Q: What does r2SCAN give for Ag$_\text{Mg}$ in inverse spinel magnesium indium oxide in Imma, no. 74 (1 in 4)?
A: The cell spin magnetic moment is 1 Bohr magnetons and the largest on-site spin moment is 0.466 Bohr magnetons.

Q: What does v2-sregTM give for neutral V$_\text{Br}$ in Ga$_{2}$Te$_{2}$BrI in Cm, no. 8 (36-atom cell)?
A: The cell spin magnetic moment is 0.998 Bohr magnetons and the largest on-site spin moment is 0.240 Bohr magnetons.

Q: What does mBJ give for Co$_\text{Zn}$ in chalcopyrite zinc tin phosphide in I$\bar{4}$2d, no. 122 (25% Co)?
A: The cell spin magnetic moment is 3 Bohr magnetons and the largest on-site spin moment is 2.296 Bohr magnetons.

Q: What does r2SCAN give for Ti$_\text{Zr}$ (site 1 of 2) in ZrPdAs in P6$_{3}$/mmc, no. 194 (1 in 16) (remark: doubtful: the moment doesn't fit the electron count, so bands are partly filled on this k-mesh)?
A: The cell spin magnetic moment is 0.555 Bohr magnetons and the largest on-site spin moment is 0.864 Bohr magnetons.

Task: estimate the r2SCAN+D3(BJ)-ATM result for Au$_\text{Mg}$ in antifluorite magnesium germanide in Fm$\bar{3}$m, no. 225 (1 in 16) (remark: doubtful: the moment doesn't fit the electron count, so bands are partly filled on this k-mesh).
Answer: cell spin magnetic moment 0.777 Bohr magnetons and largest on-site spin moment 0.073 Bohr magnetons

Q: What does DD-r2SCANH give for As$_\text{Se}$ in BeSe (beryllium selenide) in P$\bar{3}$m1, no. 164 (1 in 18) (remark: doubtful)?
A: The cell spin magnetic moment is 0.000 Bohr magnetons and the largest on-site spin moment is 0.000 Bohr magnetons.

Task: estimate the DD-r2SCANH result for neutral S$_\text{Hg}$ (next to 2 Cl) in K$_{2}$Hg$_{2}$SO$_{3}$Cl$_{4}$ in P2$_{1}$/m, no. 11 (24-atom cell) (remark: doubtful: the moment doesn't fit the electron count, so bands are partly filled on this k-mesh).
Answer: cell spin magnetic moment 1 Bohr magnetons and largest on-site spin moment 0.437 Bohr magnetons

Task: estimate the r2SCAN+rVV10 result for a neutral Re vacancy in Ba2ZnReO6 in Fm-3m (40-atom cell) (remark: doubtful: the moment doesn't fit the electron count, so bands are partly filled on this k-mesh).
Answer: cell spin magnetic moment 2.364 Bohr magnetons and largest on-site spin moment 0.218 Bohr magnetons

Task: estimate the LAK result for neutral V$_\text{Al}$ (next to 4 P) in Al$_{5}$NP$_{4}$ in I$\bar{4}$, no. 82 (30-atom cell).
Answer: cell spin magnetic moment 3 Bohr magnetons and largest on-site spin moment 0.298 Bohr magnetons

Task: estimate the mBJ result for Zn$_\text{Al}$ in delta-lithium aluminum oxide (1 in 10).
Answer: cell spin magnetic moment 1 Bohr magnetons and largest on-site spin moment 0.260 Bohr magnetons

Task: estimate the LDA result for Ta$_\text{Ti}$ (site 2 of 2) in TiSi$_{3}$C$_{4}$ in P3m1, no. 156 (25% Ta) (remark: doubtful).
Answer: cell spin magnetic moment 0.071 Bohr magnetons and largest on-site spin moment 0.024 Bohr magnetons

Task: estimate the MS1 result for Sn-site Re in cubic La₂Sn₂O₇ in Fd-3m, #227 (sublattice concentration 1/8).
Answer: cell spin magnetic moment 3.001 Bohr magnetons and largest on-site spin moment 2.439 Bohr magnetons

Q: What does PBEsol give for vanadium at the Cd position in Cd$_{2}$HgTe$_{3}$ in C2, no. 5 (5.56% V)?
A: The cell spin magnetic moment is 3 Bohr magnetons and the largest on-site spin moment is 2.527 Bohr magnetons.

Q: What does SOGGA give for Mn$_\text{Fe}$ in Mg$_{2}$FeTaO$_{6}$ in R3, no. 146 (1 in 4) (remark: not the ground state)?
A: The cell spin magnetic moment is 18.94 Bohr magnetons and the largest on-site spin moment is 3.961 Bohr magnetons.

Q: What does PBEsol give for Hf$_\text{Sc}$ in LaScB$_{2}$O$_{6}$ in R$\bar{3}$, no. 148 (1 in 4)?
A: The cell spin magnetic moment is 0.979 Bohr magnetons and the largest on-site spin moment is 0.111 Bohr magnetons.

Task: estimate the r2SCAN result for a neutral N vacancy in Al3BN2P2 in P-4m2 (64-atom cell).
Answer: cell spin magnetic moment 1 Bohr magnetons